Calculated properties

| compound | space group | case | functional | remark | formation energy [eV] |
|---|---|---|---|---|---|
| ScInAl2O6 | R3 | neutral Al-on-In antisite defect, 40-atom cell, μi = μi(pure element) | PET-OMat-S (machine-learned potential) | - | -3.1 |
| ferroelectric LiTaO3 | R3c | neutral Li-on-Ta antisite, 40-atom cell, from the pure elements | PET-OMat-S+D3(BJ) (machine-learned potential) | - | 12.5 |
| GaAlPSb | Cm | neutral Sb vacancy, -1.5% biaxial epitaxial strain on (10-10) (ordered-phase indexing), 36-atom simulation cell, elemental phases as reference | r²SCAN | - | 2.4 |
| Ba2LaTaO6 | R-3 | neutral O vacancy, 30-atom cell, μi = μi(pure element) | SevenNet-l3i5 (machine-learned potential) | - | 6.2 |
| SnSi3 | R3 | neutral Sn vacancy (site 3 of 3), silicon-rich, 24 atoms/cell | LDA | - | 3.1 |
| Ni4As3Se5 | R3 | neutral As-on-Se antisite defect (site 3 of 3), 24-atom cell, μi = μi(pure element) | PET-OMat-S (machine-learned potential) | - | -0.2 |
| MoN | P6_3/mmc | neutral N vacancy, nitrogen-rich, 32 atoms/cell | LDA | doubtful: it includes the strain energy of another functional's geometry | 2.3 |
| In5P2As2Sb | Cm | neutral In vacancy (site 5 of 5), 30-atom cell, μi = μi(pure element) | PET-OMat-S+D3(BJ) (machine-learned potential) | - | 1.3 |